DFT results

Compound & Symmetry & System & Method & Result \\
\hline
HfNbC$_2$ & P-6m2, no. 187 & - & r2SCAN & average volume per atom 11.8 Å^3/atom \\
Pt5NiGe3Si & Amm2 & (010) surface, 5.2 Å film & PBEsol & D(E) averaged from about 0.2 eV below to about 0.2 eV above E$_F$ 0.434 states/eV per atom \\
CuAlCr$_4$S$_8$ & I-4m2, no. 119 & neutral Cr-site vacancy, supercell size: 28 atoms & PBE & theoretical HOMO-LUMO gap 0.000 eV \\
Ga2SeS & R3m & neutral S vacancy, 52-atom cell, from the pure elements & PBE+D3(BJ) & formation enthalpy 3.22 eV \\